At the r²SCAN level, BaSrZrTiO$_{6}$ [F$\bar{4}$3m] (under uniaxial strain of +4.5% in the [001] direction) shows a density of 5.547 g/cm³, a nearest-neighbor distance averaged over all atoms of 2.168 Å, a minimum first-shell distance around Sr of 2.847 Å, a longest Sr bond length in the first coordination shell of 2.927 Å and a ⟨ε$_{⊥}$⟩ of -0.944 %.
At the r2SCAN+D3(BJ)-ATM level, C$_{5}$H$_{5}$ClISb [P2$_{1}$/m] shows a volume of 17.6 Å³ per atom.
According to SCAN, the Ta-Mo compound Ta$_{2}$Mo$_{3}$ [C2/m] has a volume of 16.3 Å³ per atom.
At the PBEsol level, Y$_{4}$CGa$_{2}$ [I4/mmm] shows a shear modulus (VRH average) of 30.20 GPa, an isotropic Young's modulus in the Voigt–Reuss–Hill (VRH) scheme of 79.33 GPa, a C11 of 158.3 GPa, a C12 of 10.91 GPa, a C13 of 45.14 GPa and a C33 of 119.0 GPa.
At the r2SCAN+D3(BJ) level, the hafnium sulfide HfS$_{2}$ [P$\bar{6}$m2] (remark: doubtful) shows a RI at 589 nm of 3.230 and an optical constant k at λ = 589 nm of 0.902. In the lab, HfS2 (P-3m1) shows a refractive index of 2.49.
At the LDA level, the vanadium molybdenum nitride VMo$_{5}$N$_{3}$ [P3m1] shows a density of states N(E) averaged over approximately E$_{F}$ ± 0.2 eV of 0.632 states/eV per atom.
According to MACE-MPA-0 (machine-learned potential), the Ta-W-Mo compound Ta$_{2}$WMo$_{6}$ [C2/m] (under uniaxial strain of -1% in the [001] direction) has a strain energy per atom of 1.637 meV per atom and an applied uniaxial stress (σ > 0 for tension) of -3.218 GPa.
At the PBEsol level, hexagonal Mg$_{2}$Ni [P6$_{2}$22] shows a density of states N(E) averaged over approximately E$_{F}$ ± 0.4 eV of 0.498 states/eV per atom.
At the SOGGA11 level, ZnHgSi$_{2}$P$_{4}$ [I$\bar{4}$] shows a harmonic mean of the directional hole effective masses of 0.267 mₑ.
At the mTASK level, the lead tin selenide PbSn$_{2}$Se$_{3}$ [Immm] shows a calculated band gap E$_{g}$ of 0.39 eV.
According to PBEsol, V2SiN2S2 [P-6m2] has an E$_{f}$ of -1.00 eV/atom.
According to PBEsol, the hafnium vanadium nitride HfV$_{2}$N [P4/nmm] (remark: doubtful: the cell is unstable against strain in DFT) has a shear modulus (VRH average) of 72.94 GPa, an isotropic Young's modulus in the Voigt–Reuss–Hill (VRH) scheme of 197.7 GPa, a C11 of 374.2 GPa, a C12 of 194.9 GPa, a C13 of 134.1 GPa and a C33 of 379.9 GPa.
At the HSE06+D3 level, rhombohedral S (8 GPa) shows a relative volume change of -31.44 %.
At the HSE06 level, the W-Co-Ni-Al compound WCo$_{2}$Ni$_{2}$Al$_{5}$ [R3m] (remark: doubtful: it includes the strain energy of another functional's geometry) shows an E$_{f}$ of -0.27 eV/atom.
At the vdW-DF-C09 level, the Rh-Pt-Al compound Rh$_{5}$PtAl$_{6}$ [Cmmm] shows a volume of 13.6 Å³ per atom.
According to Stillinger-Weber (force field), Hg$_{3}$Zn$_{3}$SeTe$_{5}$ [P3m1] has an incompressibility of 49 GPa.